DFT results

1. Al2B3As3Sb2 (C2), tin atom occupying an aluminum lattice site (site 2 of 2), 1 in 10: r2SCAN lattice constant a 5.305 angstrom, b 27.56 angstrom, lattice parameter c 3.741 angstrom, ⟨d⟩ from the doped site to its 4 NNs 2.639 angstrom, relative variation of the volume per atom 1.143 %
2. Mg12PtIn3 (P4/mmm), neutral interstitial platinum, 32-atom cell: r2SCAN average DOS within approximately ±0.4 eV of the Fermi level 0.375 states/eV per atom
3. Pt3B2(10-10) surface (R-3c), 3.4 Å film: MGGAC work function Φ 5.00 eV
4. CsCl-type osmium monosilicide, neutral vacant silicon site, 32-atom cell: r2SCAN average DOS within approximately ±0.4 eV of the Fermi level 0.341 states/eV per atom
5. Mg2Cd2S3Te(11-20) surface (P3m1), 6.3 Å film: PBEsol ionization potential (IP) 5.62 eV
6. CdZnGeO4 (Imma), In substituting for Zn, 1 in 4: AM05 (remark: doubtful: it includes the strain energy of another functional's geometry) energy of substitution 0.46 eV
7. ScCuB (Cmcm), (100) surface, 6.8 Å film: r2SCAN average nearest-neighbor distance 2.177 angstrom, film thickness (nucleus to nucleus) 5.404 angstrom, closest atom–atom distance 1.706 angstrom
8. LaScAl2O6 (Imm2), (100) surface, 10.6 Å film: r2SCAN+rVV10 (remark: doubtful: the cells may differ in a second way, such as a distortion that only some of them made, so their differences needn't come from the stated change) CBM depth below vacuum 1.84 eV
9. BaCaGa (P4/nmm): LDA average DOS within approximately ±0.4 eV of the Fermi level 1.237 states/eV per atom
10. Cs3CoCl5 (I4/mcm), neutral copper at an interstitial site, 36-atom cell: PBEsol total magnetic moment per cell 11 Bohr magnetons, maximum local spin moment 2.316 Bohr magnetons
11. LaNiGeN(1 0 0) surface (P4/nmm), 7.6 Å film: optB88-vdW work function Φ 2.76 eV
12. Ta3Mo2Cr3N4 (P4mm): MS-B86bl (remark: doubtful) average DOS within approximately ±0.4 eV of the Fermi level 0.313 states/eV per atom, spin polarization near the Fermi level 3.25 %, maximum local spin moment 2.317 Bohr magnetons
13. Ba2AlGa3Se8 (Pm): LDA reciprocal of the direction-averaged inverse hole effective mass 0.788 m_e
14. YAuBi2 (P4/nmm): PET-OMat-S (machine-learned potential) formation enthalpy -0.51 eV atom⁻¹
15. hexagonal tungsten carbide: HSE06 average DOS within approximately ±0.4 eV of the Fermi level 0.098 states/eV per atom
16. Ba2GeO2S2 (P21/m), (010) surface, 15.3 Å film: HSE06 surface energy γ 0.43 J m⁻²